Q: What does r2SCAN+rVV10 give for Eu-doped polar orthorhombic Hf0.5Zr0.5O2 (Pca2₁) with Eu on 12.5% of cation sites and charge-compensating vacancies on 3.12% of O sites (fully relaxed, single Hf14Zr14Eu4O62 SQS)?
A: The ρ is 8.089 g/cc and the effective polar-mode frequency is 285 1/cm.

Task: estimate the rev-vdW-DF2 result for solid Gd(C13H23)3 (C13H23 has SMILES C=C(C=C([CH2-])C(C)(C)C)C(C)(C)C) (hypothetical molecular crystal isostructural with its neodymium counterpart, space group P-1, 2 formula units per primitive cell).
Answer: mass density 1.266 g/cc